{"compound": "amorphous In-Ga-Zn-O (In:Ga:Zn = 3:1:2)", "system": "In atom (neighbours O at 2.05, 2.13, 2.19 and 2.26 Å; H at 1.82 Å; nearest metal In at 3.03 Å; 1.82 Å from the defect) at an O vacancy holding one H (charge +1; as H on metal; the missing O was bonded to 3 In and 1 Ga; nearest metals In at 2.0 Å, In at 2.2 Å, In at 2.3 Å, Ga at 2.8 Å and Zn at 3.2 Å)", "method": "r2SCAN ΔSCF", "remark": "not checked against measurements; a learned potential made the glass; without the cell's charged background, about 0.2 eV higher per unit of positive charge", "In 3d core-level binding energy shift relative to the In average in the defect-free film [eV]": 0.45}
{"compound": "non-crystalline InGaZnO4 formed by cooling at 3 kelvin per picosecond", "system": "O atom (neighbours Ga at 1.80 Å (which has 4 O), Zn at 1.94 Å (4 O), Zn at 1.99 Å (5 O); 3.3 Å from the defect) at an O vacancy (charge 0; the missing O was bonded to 2 In, 1 Ga and 1 Zn; nearest metals Ga at 1.5 Å, Zn at 1.8 Å, In at 2.0 Å, In at 2.5 Å and Zn at 3.3 Å)", "method": "HSE06 on r2SCAN geometries", "remark": "such values missed their lab check; a learned potential made the glass", "¹⁷O quadrupole coupling constant (C_Q) [MHz]": -5.09, "asymmetry η_Q of the quadrupole coupling tensor": 0.46}
{"compound": "Pt5CdP", "space_group": "P4/mmm", "system": "structure optimized with r2SCAN", "method": "r2SCAN + Boltzmann transport with a constant mean free path", "remark": "this method missed its lab check", "apparent Hall density at T = 295 K based on the magnitude of the average R_H [×10²² cm⁻³]": 1.47, "Hall mobility at 295 K normalized to a 1 nm mean free path [cm²/Vs]": 2.74}
{"compound": "(Gd, Ta) co-doped monoclinic ZrO2 (P21/c) with 6.25% Gd and 6.25% Ta on the cation sites", "system": "0 GPa, Zr28Gd2Ta2O64 quasirandom supercell, single configuration", "method": "HSE06 on r2SCAN+rVV10 geometries", "remark": "not checked against measurements; 4f levels left out", "calculated band-gap energy (counting any defect levels) [eV]": 5.11}
{"compound": "amorphous InZnO_x (In/Zn = 2/1)", "system": "In atom (bonded to 6 O; 3.61 Å from the defect) at interstitial H (charge -1; as H on metal; nearest metals Zn at 1.6 Å, Zn at 1.7 Å, In at 3.0 Å, Zn at 3.3 Å and In at 3.4 Å)", "method": "DFT-r2SCAN", "remark": "not checked against measurements; a learned potential made the glass; usually not the lowest form at this charge; without the cell's charged background, about 0.2 eV higher per unit of positive charge; with the core hole its sign may differ", "initial-state contribution to the In 1s binding energy shift from the average over In atoms in the defect-free film [eV]": -0.07, "initial-state chemical shift of the In 1s XPS binding energy from the same atom's defect-free value [eV]": 0.01}
{"compound": "gas-phase dissociation CHF=CH⁻ → C2HF⁻ + H", "system": "parent molecule: 2-fluorovinyl radical", "method": "ωB97M-V//ωB97X-D3(BJ)", "remark": "not checked against measurements", "0 K dissociation energy [eV]": 3.89}
{"compound": "beta-Si3N4", "space_group": "P63/m", "system": "Bi on Si's site, net spin 0 μB at charge +1 and 1 μB at charge 0", "method": "DD-r2SCAN", "remark": "one charge is never the lowest (negative U)", "donor level (+/0) above E_v [eV]": 2.67, "donor level (+/0) below E_c [eV]": 4.28}
{"compound": "amorphous GaZnO_x (Ga/Zn = 1/5)", "system": "O atom (of a hydroxyl; neighbours Zn at 1.98 Å (which has 4 O), Zn at 2.02 Å (4 O), Zn at 2.06 Å (4 O); H at 0.970 Å; 0.97 Å from the defect) at interstitial H (charge -1; as a hydroxyl; nearest metals Zn at 2.5 Å, Zn at 2.5 Å, Zn at 2.6 Å, Zn at 2.6 Å and Zn at 3.1 Å)", "method": "HSE06 on r2SCAN geometries", "remark": "such values missed their lab check; a learned potential made the glass; metals trap two of the electrons, and in HSE06 such forms are almost never as stable as charge +1; includes a lasting rearrangement of the glass", "¹⁷O quadrupole coupling constant (C_Q) [MHz]": -6.86, "asymmetry η_Q of the quadrupole coupling tensor": 0.28}
{"compound": "gas-phase dissociative electron attachment e⁻ + SiMe3(NH2) → SiMe2(NH2) + CH3⁻", "method": "CCSD(T)//ωB97X-D3(BJ)", "remark": "not checked against measurements", "thermochemical onset at 0 K [eV]": 3.84}
{"compound": "H2O2 + InCl2(PH2)(H2O) → H2O + InCl2(OPH2)(H2O) (in water)", "system": "1 M undissociated species in pure water, implicit solvent only", "method": "LC-ωPBE-D3(BJ)/SMD//B3LYP-D4", "remark": "checked against only a few measurements", "Gibbs free energy of reaction at 25 °C [kJ mol⁻¹]": -288.5}
{"compound": "O-vacancy defect near the interface of an amorphous HfO2 film on amorphous In3GaZn2O8", "system": "mixed Ga/Hf/Zn coordination (1/1/1), 0.5 Å inside a-In3GaZn2O8 from interface 1", "method": "DFT-r2SCAN", "remark": "one site in one model; one charge is only metastable; the glass itself may hold the carrier; a lower structure may be missing; the same calculation in HSE06 missed its lab check", "trap energy E_T − E_V for the +2/+1 transition, with respect to the a-In3GaZn2O8 valence band [eV]": 1.43}
{"compound": "4H-silicon carbide", "system": "Cl-on-C substitution paired with interstitial H (Cl_C–H_i), 4H polytype, charge +1, C1 symmetry, local vibrational mode: the 3rd highest of 3, a bend or wag of H across its bond to Si", "method": "RPBE at r2SCAN's lattice", "vibrational frequency in the harmonic approximation [cm⁻¹]": 1265}
{"compound": "InP(110) surface carrying 5.4 adsorbed fluorine atoms per nm², with no adsorbates beforehand", "system": "surface area of 1.47 nm² per cell", "method": "HSE06//r2SCAN+rVV10", "remark": "a rebuilt layer, which a real surface needn't reach; r2SCAN+rVV10 missed its lab check on level shifts", "vacuum level offset between the modified and unmodified surfaces (modified minus unmodified), referenced to the bulk-like region of the slab [eV]": 0.49}
{"compound": "complex formation in water (C2H4NO2⁻ + [Ga(H2O)6]³⁺ ⇌ [Ga(C2H4NO2)(H2O)4]²⁺ + 2 H2O)", "system": "ligand, in any protonation state: acetohydroxamate", "method": "DLPNO-CCSD(T)/CBS//B3LYP-D4 plus ωB97M-V/SMD solvation with no outer waters", "remark": "the same calculation in ωB97M-V/SMD missed its lab check; the method's mean absolute error on like measurements is 9.5 log units", "decadic logarithm of the complexation constant at 25 °C": 28.6}
{"compound": "R3m-structured InGaZnO4 with 7.7×10²⁰ Sb atoms per cubic centimeter in place of 6.25% of its Ga atoms", "system": "gallium and zinc occupying different crystal layers, neutral dopant superlattice, r2SCAN cell parameters of the undoped host, SOC excluded", "method": "LAK on r2SCAN geometries", "remark": "not checked against measurements; the conduction band edge is ill-defined", "dopant-induced shift of the lowest CBM sublevel [eV]": -0.592, "spectral weight of the lowest sublevel of the split CBM [%]": 61, "energy of the second-lowest split conduction-band-edge level in the doped crystal relative to the undoped edge [eV]": 0.657, "spectral weight of the second-lowest level of the split conduction band edge [%]": 38}
{"compound": "(2×2)-O/Ru(0001) with 1/4 ML of O at hcp sites", "system": "inhibitor layer of (dimethylamino)trimethylsilane (bound by SiMe3(NMe2) → SiC3H9* + C2H6N*), A = 1.76 nm² per cell", "method": "RPBE//r2SCAN+rVV10", "remark": "r2SCAN+rVV10 missed its lab check on layers' densities and losses", "saturation coverage, until sites run out or further molecules gain over 0.7 eV less than the first [molecules per nm²]": 1.1}